First-principles data

PBEsol gives Cu2ZnGeTe4 (space group I-4) (+1% uniaxial strain along [100]) (remark: without LO-TO splitting) a highest optical phonon frequency at Γ of 211 cm-1. PBEsol predicts that YCo2Sn (space group Fm-3m) (remark: without LO-TO splitting) has a highest optical phonon frequency at Γ of 220 cm-1. r2SCAN predicts that ordered Mg0.5Cd1.5PbO4 (space group R-3m) (remark: without LO-TO splitting) has a highest optical phonon frequency at Γ of 598 cm-1. PBEsol predicts that AlB4N3P2 (space group Cm) (remark: without LO-TO splitting) has a highest optical phonon frequency at Γ of 1111 cm-1. PBEsol predicts that Li2SiS3 (space group Cmc21) (at 4 GPa) (remark: without LO-TO splitting) has a highest optical phonon frequency at Γ of 607 cm-1. LDA gives YP2 (space group P6/mmm) (remark: without LO-TO splitting) a highest optical phonon frequency at Γ of 215 cm-1. PET-OMAD-S (machine-learned potential) predicts that AgGaCl3Br (space group P1) (+1% uniaxial strain along [100]) (remark: without LO-TO splitting) has a highest optical phonon frequency at Γ of 351 cm-1. PBEsol predicts that HfPbSi2O8 (space group I-4m2) (remark: without LO-TO splitting) has a highest optical phonon frequency at Γ of 974 cm-1.